DFT results

Compound  Symmetry  Case  Theory  Remark  Result  measured
La5AuTe4  I4/m  temperature: 300, mass of: Te, mass: 64.0  Boltzmann equation in r²SCAN+rVV10, with Te's mass set to 64  without scattering by electrons; metallic, and in good metals electrons carry most of the heat; the lattice part leaves out scattering by electrons, so may be too high  κl,avg (300 K, BTE, r2SCAN, mass of one element modified) 8.67 W/mK; lattice thermal conductivity along the most conductive direction at 300 K (BTE, r2SCAN, atomic mass of one element changed) 12.29 W/mK; κ_lat along the lowest-conductivity axis (T = 300 K, BTE, r²SCAN, mass of one atomic species changed) 6.87 W/mK; ratio of maximum to minimum directional lattice thermal conductivity at 300 K from the Boltzmann transport equation with r2SCAN and an altered atomic mass for one element 1.79; direction-averaged κL at 300 K without isotope scattering (r2SCAN phonon BTE, modified atomic mass for one element) 8.71 W/mK; BTE-calculated LTC along the a axis at 300 K using r2SCAN with one element assigned a different mass 6.87 W/mK  -
Sc2InO  P63/mmc  -  HSE  -  calculated band-gap energy 0.00 eV  -
zinc-blende ZnO  -  -  HSE  -  calculated direct band gap 2.41 eV  band gap 3.27 eV (zinc blende)
InGa3Se4  P63mc  (11-20) surface  r²SCAN+rVV10  -  specific surface energy 0.78 J/m^2  -